Computed values

amorphous In-Ga-Zn oxide (In:Ga:Zn = 3:2:1), In atom (bonded to 6 O; 2.56 Å from the defect) at interstitial H (charge +1; as a hydroxyl; nearest metals Ga at 2.5 Å, In at 2.6 Å, Ga at 2.6 Å, In at 2.7 Å and In at 2.8 Å)
functional: LAK on r2SCAN geometries
remark: such values missed their lab check, which had only other elements; a learned potential made the glass
quadrupole coupling C_Q of ¹¹⁵In: -107 MHz

amorphous oxide of In and Ga in the atomic ratio 2:1, In atom (neighbours O at 1.99, 2.04, 2.08 and 2.14 Å; nearest metal Ga at 3.19 Å; 2.4 Å from the defect) at an O vacancy (charge +2; the missing O was bonded to 2 In and 1 Ga; nearest metals Ga at 2.1 Å, In at 2.3 Å, In at 2.4 Å, In at 3.4 Å and In at 3.6 Å)
functional: HSE06 on r2SCAN geometries
remark: such values missed their lab check, which had only other elements; a learned potential made the glass
quadrupole coupling C_Q of ¹¹⁵In: 352 MHz
field-gradient asymmetry η: 0.72

amorphous oxide of In and Zn in the atomic ratio 5:1, In atom (bonded to 6 O; 2.67 Å from the defect) at an O vacancy holding two H (charge +2; as one H on metal and a hydroxyl; the missing O was bonded to 3 In; nearest metals In at 2.0 Å, In at 2.3 Å, In at 2.7 Å, Zn at 2.8 Å and In at 3.5 Å)
functional: HSE06 on r2SCAN geometries
remark: such values missed their lab check, which had only other elements; a learned potential made the glass
quadrupole coupling C_Q of ¹¹⁵In: -289 MHz

amorphous In-Zn oxide (In:Zn = 2:1), In atom (with a share of the trapped electrons; neighbours O at 2.11, 2.14, 2.17 and 2.19 Å; nearest metal In at 2.92 Å; 4.39 Å from the defect) at interstitial H (charge -1; as a hydroxyl; nearest metals Zn at 2.5 Å, Zn at 2.6 Å, Zn at 2.6 Å, In at 2.7 Å and In at 2.8 Å)
functional: LAK on r2SCAN geometries
remark: such values missed their lab check, which had only other elements; a learned potential made the glass; it may ionize in a larger cell; metals trap two of the electrons, and in HSE06 such forms are almost never as stable as charge +1
quadrupole coupling C_Q of ¹¹⁵In: 143 MHz
field-gradient asymmetry η: 0.38

amorphous In2O3, In atom (bonded to 5 O at 2.02 to 2.32 Å), defect-free, quenched sample 5
functional: r2SCAN meta-GGA
remark: such values missed their lab check, which had only other elements; a learned potential made the glass
quadrupole coupling C_Q of ¹¹⁵In: -316 MHz
field-gradient asymmetry η: 0.53